* MgCr<sub>2</sub>SnSe<sub>6</sub> (space group R3, #146): r2SCAN shifted to the HSE06 gap refractive index at long wavelengths 3.40, electronic permittivity 11.5, refractive index at 589 nm 3.63, birefringence at long wavelengths 0.063, birefringence at 589 nm 0.163, onset of direct absorption at 1 per μm 1.31 eV
* CuMn<sub>5</sub>Br<sub>12</sub> (space group C2/m, #12): r2SCAN+U+rVV10 shifted to the HSE06 gap refractive index at long wavelengths 2.03, electronic permittivity 4.14, refractive index at 589 nm 2.08, birefringence at long wavelengths 0.144, birefringence at 589 nm 0.332, onset of direct absorption at 1 per μm 1.66 eV
* ScCrI<sub>6</sub> (space group P-31m, #162): r2SCAN+U+rVV10 shifted to the HSE06 gap refractive index at long wavelengths 2.31, electronic permittivity 5.32, refractive index at 589 nm 2.70, birefringence at long wavelengths 0.134, birefringence at 589 nm 0.184, onset of direct absorption at 1 per μm 2.15 eV
* Eu<sub>2</sub>Mg<sub>3</sub>H<sub>10</sub> (space group C2/m, #12): r2SCAN shifted to the HSE06 gap refractive index at long wavelengths 2.11, electronic permittivity 4.44, refractive index at 589 nm 2.30, birefringence at long wavelengths 0.023, birefringence at 589 nm 0.036, onset of direct absorption at 1 per μm 2.36 eV
* In<sub>2</sub>GeTe<sub>4</sub> (space group I-4, #82): r2SCAN+rVV10 shifted to the HSE06 gap refractive index at long wavelengths 3.26, electronic permittivity 10.6, refractive index at 589 nm 3.10, birefringence at long wavelengths 0.007, birefringence at 589 nm 0.369, onset of direct absorption at 1 per μm 1.68 eV
* CoV5O12 (space group P1): r2SCAN+U shifted to the HSE06 gap refractive index at long wavelengths 2.75, electronic permittivity 7.54, refractive index at 589 nm 1.65, birefringence at long wavelengths 0.495, birefringence at 589 nm 0.406, onset of direct absorption at 1 per μm 1.01 eV
* CeHf<sub>3</sub>O<sub>8</sub> (space group P1, #1): r2SCAN shifted to the HSE06 gap refractive index at long wavelengths 2.17, electronic permittivity 4.72, refractive index at 589 nm 2.23, birefringence at long wavelengths 0.046, birefringence at 589 nm 0.051, Abbe number 24
* CaRuF<sub>5</sub> (space group C2/c, #15): r2SCAN shifted to the HSE06 gap refractive index at long wavelengths 1.57, electronic permittivity 2.46, refractive index at 589 nm 1.59, birefringence at long wavelengths 0.039, birefringence at 589 nm 0.060, onset of direct absorption at 1 per μm 2.69 eV
* RbAgZnCl<sub>4</sub> (space group P2<sub>1</sub>/m, #11): r2SCAN+rVV10 shifted to the HSE06 gap refractive index at long wavelengths 1.74, electronic permittivity 3.04, refractive index at 589 nm 1.77, birefringence at long wavelengths 0.036, birefringence at 589 nm 0.038, Abbe number 43
* Rb3PrAc2S6 (space group C2/m): r2SCAN+rVV10 shifted to the HSE06 gap refractive index at long wavelengths 2.09, electronic permittivity 4.37, refractive index at 589 nm 2.18, birefringence at long wavelengths 0.093, birefringence at 589 nm 0.115, Abbe number 16
* ordered AgTa<sub>0.5</sub>Nb<sub>0.5</sub>O<sub>3</sub> (space group P2<sub>1</sub>2<sub>1</sub>2, #18): r2SCAN shifted to the HSE06 gap refractive index at long wavelengths 2.33, electronic permittivity 5.42, refractive index at 589 nm 2.43, birefringence at long wavelengths 0.045, birefringence at 589 nm 0.057, Abbe number 17
* Cs<sub>2</sub>WCl<sub>4</sub>F<sub>2</sub> (space group C2/m, #12): r2SCAN+U+rVV10 shifted to the HSE06 gap refractive index at long wavelengths 1.80, electronic permittivity 3.23, refractive index at 589 nm 1.84, birefringence at long wavelengths 0.127, birefringence at 589 nm 0.153, onset of direct absorption at 1 per μm 3.53 eV
* NbSeCl (space group R3m, #160): r2SCAN+rVV10 shifted to the HSE06 gap refractive index at long wavelengths 3.18, electronic permittivity 10.1, refractive index at 589 nm 4.07, birefringence at long wavelengths 0.799, birefringence at 589 nm 1.556, onset of direct absorption at 1 per μm 1.96 eV
* fcc Kr (space group Fm-3m): r2SCAN+rVV10 shifted to the HSE06 gap refractive index at long wavelengths 1.44, electronic permittivity 2.08, refractive index at 589 nm 1.45, Abbe number 75, onset of direct absorption at 1 per μm 8.69 eV, calculated onset above band gap 0.00 eV [experimental value: refractive index 1.346 (solid, at 546.1 nm, solid at the triple point), electronic permittivity 1.8 (solid)]
* monoclinic Nb2FeRuAs2 (space group #6): r2SCAN shifted to the HSE06 gap refractive index at long wavelengths 4.32, electronic permittivity 18.7, refractive index at 589 nm 5.60, birefringence at long wavelengths 0.027, birefringence at 589 nm 0.045, onset of direct absorption at 1 per μm 2.04 eV
* NaPb<sub>2</sub>LaSe<sub>4</sub> (space group P2/m, #10): r2SCAN+rVV10 shifted to the HSE06 gap refractive index at long wavelengths 2.92, electronic permittivity 8.51, refractive index at 589 nm 3.30, birefringence at long wavelengths 0.124, birefringence at 589 nm 0.162, onset of direct absorption at 1 per μm 2.52 eV